DFT results

With LAK on r2SCAN geometries, we obtain for an O atom (bonded to 2 In and 2 Zn at 2.07 to 2.29 Å) in amorphous In-Zn oxide (In:Zn = 1:3) (defect-free, quenched sample 3) (remark: such values missed their lab check; a learned potential made the glass) an electric quadrupole coupling constant C_Q of the O-17 nucleus of -2.18 MHz.
Calculations on interstitial Au at the (111) extrinsic stacking fault in elemental silicon (Si) [Fd-3m, #227] (q = +1) with HSE06 on r2SCAN geometries (VASP) (remark: not checked against measurements) yield a ΔE_seg (most stable site in or adjacent to the fault, < 0 if bound) of -0.124 eV.